Calculated properties

The reaction AsH2C(CH3)3(g) → AsHC(CH3)3* + H* (dissociative adsorption; AsHC(CH3)3 goes to the Si atom and H to the Ge atom) at the two atoms of one dimer (bare Si and bare Ge) on clean Si(001)-2×1 (2.36 nm² cell) was studied in rev-vdW-DF2//r²SCAN+rVV10 (remark: not checked against measurements), where its adsorption energy before reaction (negative if bound) equals -1.37 eV and its reaction energy (from the separated reactants to the product) equals -1.87 eV.

Within rev-vdW-DF2//r²SCAN+rVV10, the reaction O-H* + TaCl5 → O-TaCl4* + HCl (first ligand exchange) on hydroxylated (101) surface of α-cristobalite SiO2, 4.9 OH nm⁻², all single silanols (A = 1.63 nm² per surface cell) (remark: not checked against measurements) is found to have an adsorption energy before reaction (negative if bound) of -0.94 eV, a reaction energy (from the separated reactants to the separated products) of -0.46 eV, a reaction energy (from the separated reactants to the separated products, at the best site found) of -0.49 eV, a reaction energy (from the separated reactants to the adsorbed products, before desorption) of -0.88 eV and a desorption energy of the gaseous product of 0.42 eV.

The etch step (*Si)3Si• + NF3(g) → (*Si)3SiF + NF2(g) (the dangling bond taking F from NF3) on Si(111) terminated with one F per outermost Si atom (surface area of 1.15 nm² per cell) was studied in HSE06-D3(BJ)//r²SCAN+rVV10 with a ωB97M-V cluster correction (remark: not checked against measurements), where its adsorption energy before reaction (negative if bound) equals -0.13 eV, its reaction energy (from the separated reactants to the separated products) equals -3.22 eV, its reaction energy (from the separated reactants to the adsorbed products, before desorption) equals -3.31 eV and its desorption energy of the gaseous product equals 0.09 eV.